Computed values

IrTeCl in C2/m, No. 12 by r²SCAN+rVV10 => volume 23.6 Å³/atom